Simulation summary

## α-Al2O3 (surface orientation (1-102), no adsorbates), ordered monolayer of the amine C8H19N (R-NH2 → RNH2*, R = octyl)
rev-vdW-DF2 results
remark: this kind of calculation missed its lab check
packing density with the lower energy per molecule (2.74 vs. 4.11): 4.11 molecules/nm²